First-principles data

GGA-PBEsol predicts that a neutral Ti-on-Cu antisite defect in B11 TiCu (Ti-rich limit, 32-atom supercell) (remark: doubtful: it includes the strain energy of another functional's geometry) has a formation energy of 0.81 eV.

GGA-PBEsol gives a neutral Na vacancy in thenardite (Na2SO4) (Fddd) (42-atom cell, from the pure elements) a formation energy of 4.62 eV.

GGA-PBE predicts that a neutral Al-on-Ta antisite defect in Ti2TaAl5 (P4/mmm) (32-atom supercell, elemental reference states) (remark: doubtful: it includes the strain energy of another functional's geometry) has a formation energy of -0.09 eV.

GGA-PBEsol predicts that a neutral C vacancy in tetragonal YC2 (C-rich limit, 24-atom supercell) has a formation energy of 0.49 eV.

PET-OMAD-S (machine-learned potential) gives a neutral Zr-on-Ti antisite defect in ZrTiGe2Si2 (F222) (36-atom supercell, elemental reference states) a formation energy of -0.31 eV.

PET-OMAD-S (machine-learned potential) gives a neutral Ga-on-Cu antisite (site 1 of 2) in Cu6GaSn (P-6m2) (24-atom cell, from the pure elements) a formation energy of 0.12 eV.

r²SCAN gives a neutral Th vacancy (site 2 of 2) in ThGa (Pnma) (Ga-rich limit, 32-atom supercell) a formation energy of 2.19 eV.

LDA gives a neutral N vacancy (site 2 of 3) in Sc4InN5 (R-3m) (30-atom supercell, elemental reference states) (remark: doubtful: it includes the strain energy of another functional's geometry) a formation energy of 2.31 eV.

PET-OMAD-S (machine-learned potential) predicts that a neutral Au vacancy in cubic Laves phase Au2Bi (Bi-rich limit, 24-atom supercell) has a formation energy of 0.61 eV.

PBE+D4 predicts that a neutral S vacancy (site 1 of 2) in Ga4TeSeS2 (P3m1) (32-atom supercell, elemental reference states) has a formation energy of 3.37 eV.

MACE-MPA-0 (machine-learned potential) predicts that the neutral Sb self-interstitial in In3GaSb4 (P-43m) (32-atom supercell, elemental reference states) has a formation energy of 2.26 eV.

GGA-PBEsol gives a neutral P vacancy in GaP (R-3m) (under +0.75% of biaxial strain in the (0001) plane, 28-atom cell, P-rich) a formation energy of 2.62 eV.

LDA gives a neutral H interstitial in spinel MgGa2O4 (Fd-3m) (28-atom cell, from the pure elements) a formation energy of 2.72 eV.

MACE-MPA-0 (machine-learned potential) predicts that a neutral O vacancy (next to 1 Zr) in Pb2ZrTiO6 (I4mm) (30-atom cell, from the pure elements) has a formation energy of 4.78 eV.

LDA predicts that a neutral In vacancy in CuPt-ordered InGaAs2 (R3m) (28-atom cell, from the pure elements) (remark: doubtful: it includes the strain energy of another functional's geometry) has a formation energy of 3.16 eV.

PET-MAD-S 1.6 (machine-learned potential) gives a neutral Mo-on-Re antisite in MoReS4 (Pmma) (24-atom cell, from the pure elements) (remark: doubtful: it includes the strain energy of another functional's geometry) a formation energy of -2.01 eV.

PET-OMat-S (machine-learned potential) predicts that a neutral Zn vacancy in Ni2Zn3Si (Fd-3m) (24-atom supercell, elemental reference states) has a formation energy of 1.13 eV.

LAK gives a neutral Sn-on-Si antisite defect (site 2 of 2) in SnSiGe2 (R3m) (32-atom supercell, elemental reference states) (remark: doubtful: it includes the strain energy of another functional's geometry) a formation energy of 0.26 eV.

PET-OMAD-S (machine-learned potential) gives a neutral Ti-on-Ta antisite defect (site 1 of 2) in Ti2NbTa2C5 (Cm) (30-atom supercell, elemental reference states) a formation energy of -0.53 eV.

PET-OMat-S+D3(BJ) (machine-learned potential) predicts that a neutral Se vacancy (next to 3 Tl) in TlGaSSe (P3m1) (32-atom supercell, elemental reference states) has a formation energy of 0.96 eV.

GGA-PBEsol predicts that a neutral Al-on-As antisite (4-fold site) in AlB3P2As2 (R3m) (32-atom cell, from the pure elements) (remark: doubtful: it includes the strain energy of another functional's geometry) has a formation energy of 1.74 eV.

r²SCAN gives a neutral Hf vacancy in Hf2Zr2C3N (R-3m) (32-atom supercell, elemental reference states) a formation energy of 7.06 eV.

r²SCAN gives a neutral B vacancy (site 11 of 12) in GaB6As (C2) (32-atom supercell, elemental reference states) a formation energy of 1.78 eV.

GGA-PBEsol predicts that a neutral Ti vacancy in hexagonal TiB2 (B-rich limit, 24-atom supercell) (remark: doubtful: it includes the strain energy of another functional's geometry) has a formation energy of 2.60 eV.